DFT results

Compound; Symmetry; Functional; ΔEf [eV/atom]
Lu2RuSn2; C2/m; r2SCAN meta-GGA; -0.62
hexagonal Zr-Mn-Al-Sn compound ZrMn₆AlSn₅; P-6m2, No. 187; r2SCAN meta-GGA; -0.17
stannite CuZn₂InSe₄; -; r2SCAN meta-GGA; -0.70
RbIn7; R-3m; r2SCAN meta-GGA; -0.15
tetragonal thulium magnesium germanide (Tm₂MgGe₂); P4/mbm, No. 127; r2SCAN meta-GGA; -0.85
rhombohedral Ba₂PI; R-3m, No. 166; r2SCAN meta-GGA; -1.71
cubic magnesium mercury telluride (Mg₃HgTe₄); P-43m, No. 215; r2SCAN meta-GGA; -0.84
α-MgAgSb; -; r2SCAN meta-GGA; -0.26
monoclinic lithium vanadium oxide (Li₂V₁₂O₂₉); C2/m, No. 12; r2SCAN+U; -2.34
CdIn2GeAs4; I-42m; r2SCAN+rVV10; -0.24
Li2HgSBr2; Cmc21; HSE06+D3; -1.20
orthorhombic strontium calcium magnesium phosphide (SrCaMgP₂); Cmc2₁, No. 36; r2SCAN+rVV10; -1.27
rhombohedral Y₂GeI₂; R-3m, No. 166; HSE06+D3; -1.45
tetragonal Na-Cu-Cd compound NaCu₄Cd₈; I4/mmm, No. 139; r2SCAN+rVV10; -0.03
triclinic Bi₂AsS₂; P-1, No. 2; r2SCAN+D4; -0.13
tetragonal La-Mg-In compound LaMg₄In₂; P4₂/mnm, No. 136; r2SCAN meta-GGA; -0.31